Calculated properties

1. cubic boron nitride, cadmium dopant on a boron site: DD-RSH-CAM (remark: this charge state isn't settled) distance from the Cd atom to its nearest neighbour, N (charge +2) 1.94 Å, displacement of the Cd atom from the lattice site (charge +2) 0.00 Å, distance from the Cd atom to its nearest neighbour, N (charge +1) 1.92 Å, displacement of the Cd atom from the lattice site (charge +1) 0.00 Å, distance from the Cd atom to its nearest neighbour, N (charge -1) 1.93 Å, displacement of the Cd atom from the lattice site (charge -1) 0.01 Å